Formula & Case & Functional & Remark & ⁷¹Ga quadrupolar coupling constant C_Q [MHz] & Asymmetry parameter η of the electric field gradient tensor \\
\hline
InGaZnO$_{4}$ quenched into the amorphous state at 3 K ps⁻¹ & Ga atom (bonded to 4 O at 1.82 to 1.89 Å), melt-quench model no. 7, without defects & DFT (r2SCAN) & such values missed their lab check; a learned potential made the glass & 15.8 & 0.76 \\